Computed values

KHfH<sub>2</sub>Cl<sub>8</sub> (P-1)
functional: r²SCAN+rVV10
volume: 26.5 Å³ per atom

Co<sub>4</sub>NiRh (P-1)
functional: DFT-r2SCAN
formation energy: 0.02 eV per atom

Ca2Ir2Cu (Immm)
functional: DFT-r2SCAN
interband ε2 (3 eV): 11
interband ε2 (5 eV): 6.2

Ba<sub>2</sub>ScO<sub>4</sub> (I4/mmm)
functional: DFT-r2SCAN
states at the Fermi level: 0.62 per eV per atom